At the r2SCAN+SOC level, V3Mo8 (space group C2/m) shows an atomic volume of 14.9 Å^3/atom.
According to GGA-PBEsol, a film, in (101) orientation, of Nb₄CrSi₃ (film thickness ~9 Å) has a unit-cell edge length a of 7.376 Å, a unit cell dimension b of 7.376 Å, a mean nearest-neighbour distance of 2.487 Å and a vertical distance between the top and bottom atoms of 7.408 Å.
According to HSE, the (010) surface of Au4CuGa (space group Cmmm) (21.7 Å film) (remark: doubtful) has a vacuum work function of 4.82 eV.
According to GGA-PBEsol, IrInO₄ (space group P2/c, monoclinic) has an E_form of -1.05 eV atom⁻¹.
At the GGA-PBEsol level, a LaRhSn₂(001) slab (space group Cmcm, orthorhombic) (slab thickness = 6.9 Å) shows a vacuum work function of 4.04 eV.
According to r²SCAN, Ba₄Rh₂AgAuN₂ (space group I4/mmm, tetragonal) has an atomic volume of 25.1 Å^3/atom.
At the TASK level, an ultrathin sheet of GaSe₂ (space group P1̄, triclinic) (4-layer slab) shows a conduction band minimum below the vacuum level of 3.57 eV.
At the SevenNet-0 (machine-learned potential) level, an Y_Pt× center in YPtAuIn (space group F4̄3m, cubic) (32-atom simulation cell, with respect to the elemental phases) shows a defect formation enthalpy ΔH_f of 0.95 eV.